Compound & Symmetry & Case & expt. & Theory & Remark & Result \\
\hline
NbPtAl2 & I-4m2 & - & - & DFT (r2SCAN) & - & electronic density of states near the Fermi level (within about 0.2 eV) 0.750 states/eV per atom; average Fermi velocity 3.501 10⁵ m/s \\
CrW$_2$CN$_2$ & Amm2, #38 & uniaxial strain ∥ [100]: +1%, transverse dimensions constant & - & DFT-PBEsol & - & electronic density of states near the Fermi level (within about 0.2 eV) 0.480 states/eV per atom; strain energy E$_s$ 2.705 meV atom⁻¹; uniaxial stress σ (positive in tension) 9.254 GPa \\
HfW2N3 & P-3m1 & - & - & DFT-PBEsol & - & electronic density of states near the Fermi level (within about 0.2 eV) 0.404 states/eV per atom \\
Ag & R-3m & at 2 GPa & - & WC & - & electronic density of states near the Fermi level (within about 0.2 eV) 0.281 states/eV per atom; average Fermi velocity 12.93 10⁵ m/s \\
TaTiWC3 & I4mm & - & - & DFT (r2SCAN) & - & electronic density of states near the Fermi level (within about 0.2 eV) 0.304 states/eV per atom \\
Ta$_2$SiGe & Immm, #71 & - & - & vdW-DF-cx & - & electronic density of states near the Fermi level (within about 0.2 eV) 0.467 states/eV per atom; average Fermi velocity 6.810 10⁵ m/s \\
SeMoO$_6$ & P4/mmm, #123 & - & - & DFT (LDA) & - & electronic density of states near the Fermi level (within about 0.2 eV) 0.559 states/eV per atom \\
cubic TaN & - & - & - & DFT-PBE & - & electronic density of states near the Fermi level (within about 0.2 eV) 0.379 states/eV per atom; average Fermi velocity 9.889 10⁵ m/s \\
Hf$_3$Ge$_2$ & P4/mbm, #127 & - & - & WC & - & electronic density of states near the Fermi level (within about 0.2 eV) 0.697 states/eV per atom \\
VSnS4 & P2/m & +1.6% uniaxial strain along [001] & - & PBE+D3(BJ) & - & electronic density of states near the Fermi level (within about 0.2 eV) 0.462 states/eV per atom; spin polarisation of the electronic states near the Fermi level 56.33 %; largest single-site spin moment (m$_{max}$) 0.792 Bohr magnetons; strain energy E$_s$ 1.953 meV atom⁻¹; uniaxial stress σ (positive in tension) 2.026 GPa \\
Hg$_3$Sb & Pmmm, #47 & - & - & SCAN & - & electronic density of states near the Fermi level (within about 0.2 eV) 0.403 states/eV per atom; average Fermi velocity 9.311 10⁵ m/s \\
NbSn$_2$STe$_4$Se & - & sheet & - & DFT-PBE & doubtful & electronic density of states near the Fermi level (within about 0.2 eV) 0.314 states/eV per atom \\
InVTe$_4$ & P2/m, #10 & - & - & DFT (LDA) & - & electronic density of states near the Fermi level (within about 0.2 eV) 0.788 states/eV per atom; largest single-site spin moment (m$_{max}$) 0.000 Bohr magnetons \\
HfTiPtSe$_6$ & P3m1, #156 & - & - & r2SCAN+rVV10 & - & electronic density of states near the Fermi level (within about 0.2 eV) 0.172 states/eV per atom \\
EuNaInHg & P4/nmm, #129 & - & - & PW91 & doubtful & electronic density of states near the Fermi level (within about 0.2 eV) 0.901 states/eV per atom; spin polarisation of the electronic states near the Fermi level 32.57 % \\
Ba$_2$CaOsO$_6$ & Fm$\bar{3}$m, #225 & P = 6 GPa & - & DFT-PBE & - & electronic density of states near the Fermi level (within about 0.2 eV) 0.476 states/eV per atom; spin polarisation of the electronic states near the Fermi level 78.68 %; largest single-site spin moment (m$_{max}$) 1.237 Bohr magnetons \\
BaSrRu$_2$O$_6$ & P4/mmm, #123 & uniaxial strain ∥ [110]: +2%, transverse dimensions constant & - & DFT-PBE & - & electronic density of states near the Fermi level (within about 0.2 eV) 0.466 states/eV per atom; spin polarisation of the electronic states near the Fermi level -4.74 %; largest single-site spin moment (m$_{max}$) 1.034 Bohr magnetons; strain energy E$_s$ 4.061 meV atom⁻¹; uniaxial stress σ (positive in tension) 5.079 GPa \\
Heusler Co$_2$MnGa & - & - & ordered moment 3 μB (L21, for Mn) & DFT (r2SCAN) & - & electronic density of states near the Fermi level (within about 0.2 eV) 0.596 states/eV per atom; average Fermi velocity 2.344 10⁵ m/s; spin polarisation of the electronic states near the Fermi level 28.88 %; largest single-site spin moment (m$_{max}$) 2.975 Bohr magnetons \\
FePd$_2$ & P$\bar{3}$m1, #164 & - & - & PW91 & - & electronic density of states near the Fermi level (within about 0.2 eV) 0.795 states/eV per atom; average Fermi velocity 4.255 10⁵ m/s; spin polarisation of the electronic states near the Fermi level -64.28 %; largest single-site spin moment (m$_{max}$) 3.047 Bohr magnetons \\
LuIn$_2$Bi$_2$As & P$\bar{6}$m2, #187 & P = 1 GPa & - & TPSS & - & electronic density of states near the Fermi level (within about 0.2 eV) 0.053 states/eV per atom \\
FeB-type MnB & Pnma, #62 & - & - & DFT (r2SCAN) & - & electronic density of states near the Fermi level (within about 0.2 eV) 0.214 states/eV per atom; spin polarisation of the electronic states near the Fermi level -7.38 %; largest single-site spin moment (m$_{max}$) 2.213 Bohr magnetons \\
NbWS$_4$ & P$\bar{6}$m2, #187 & using the NbWSe$_4$ cell parameters & - & DFT (LDA) & - & electronic density of states near the Fermi level (within about 0.2 eV) 0.507 states/eV per atom \\
Ag2Cu3NiSn2 & Pm & +2% uniaxial strain along [001] & - & DFT-PBEsol & - & electronic density of states near the Fermi level (within about 0.2 eV) 0.356 states/eV per atom; strain energy E$_s$ 1.908 meV atom⁻¹; uniaxial stress σ (positive in tension) 1.931 GPa \\
MoC$_2$ & P6$_2$22, #180 & - & - & DFT-PBEsol & - & electronic density of states near the Fermi level (within about 0.2 eV) 0.341 states/eV per atom \\